URu2Al10 (Cmcm): calculated and measured properties

Band gap
- calculated, r2SCAN: 0.00 eV
- measured: 0 eV (YbFe2Al10 type, a metal, no gap)